{"formula": "monoclinic hafnium oxide", "case": "Lu-on-Hf substitution next to a Ta-on-Hf substitution, charge -1, spin 1/2, about C1 symmetry, nucleus: Lu with 7 O at 2.15 to 2.35 Å, part of the defect, 3.3 Å from the atom with the most spin", "xc": "PBEsol on HSE06 geometries", "net spin on the atom (in its Voronoi cell) [electrons]": 0.002}